DFT results

Sc2ZrAg3 (space group P4/mmm) was studied in DFT (PBEsol) (remark: without LO-TO splitting), where its highest phonon wavenumber at q = 0 (without LO–TO splitting) equals 203 cm^-1.